Computed values

crystal & space group & method & result \\
\hline
calcium tantalum oxide (Ca$_{3}$Ta$_{2}$O$_{8}$) & R-3m, #166 & MS-B86bl & volume per atom 15.1 Å³/atom \\
Ta5Ru3 & P4/mmm & DFT (PBEsol) & ΔH$_{f}$ -0.26 eV atom⁻¹ \\
Li$_{2}$CdSnTeSe$_{3}$ & Cm, #8 & r2SCAN meta-GGA & m$_{e}$* 0.19 m0 \\
Mg$_{2}$AuRh intermetallic & Fm-3m, #225 & r2SCAN meta-GGA & volume per atom 15.8 Å³/atom \\